| compound | case | method | remark | 0 K bond dissociation energy [eV] |
|---|---|---|---|---|
| gas-phase dissociation Fe(dmbd)(CO)3 → Fe(CO)3 + dmbd | dmbd: 2,3-dimethylbutadiene | ωB97M-V//ωB97X-D3(BJ) | not checked against measurements; the double hybrid and the other functionals disagree | 2.43 |
| gas-phase dissociation MnCp(CO)(NH3) → MnCp(CO) + NH3 | - | B2GP-PLYP-D3(BJ)//ωB97X-D3(BJ) | not checked against measurements; a ground state's spin is unsure; spin-contaminated | 0.48 |
| gas-phase dissociation Sn(allyl)2 → Sn(allyl) + allyl | - | CCSD(T)//ωB97X-D3(BJ) | not checked against measurements | 1.89 |
| gas-phase dissociation GeCl2(NMe2) → GeCl(NMe2) + Cl | - | CCSD(T)//ωB97X-D3(BJ) | not checked against measurements | 1.89 |
| gas-phase dissociation AlCl2(OPh) → AlCl2 + OPh | - | CCSD(T)//ωB97X-D3(BJ) | not checked against measurements | 4.22 |
| gas-phase dissociation Si(OMe)3(acac) → Si(OMe)3 + acac | acac: acetylacetonato | r2SCAN-D4//ωB97X-D3(BJ) | not checked against measurements | 4.20 |
| gas-phase dissociation NbCl4(OiPr) → NbCl3(OiPr) + Cl | - | B2GP-PLYP-D3(BJ)//ωB97X-D3(BJ) | not checked against measurements | 3.36 |
| the gas-phase dissociation NbF5(SMe2) → NbF4(SMe2) + F | - | r2SCAN-D4//ωB97X-D3(BJ) | not checked against measurements | 5.62 |
| gas-phase dissociation Nb(tBu)F4 → Nb(tBu)F3 + F | - | B2GP-PLYP-D3(BJ)//ωB97X-D3(BJ) | not checked against measurements | 5.35 |
| bond scission in a free Cr(CO)5(OH2) molecule to form Cr(CO)5 and H2O | - | B2GP-PLYP-D3(BJ)//ωB97X-D3(BJ) | not checked against measurements | 0.87 |
| the gas-phase dissociation WClBr4 → WBr4 + Cl | - | CCSD(T)//ωB97X-D3(BJ) | not checked against measurements; some of this molecule's thresholds have a large triples correction | 2.63 |
| gas-phase dissociation Se(NH2)(NEt2) → Se(NH2) + NEt2 | - | r2SCAN-D4//ωB97X-D3(BJ) | not checked against measurements | 1.69 |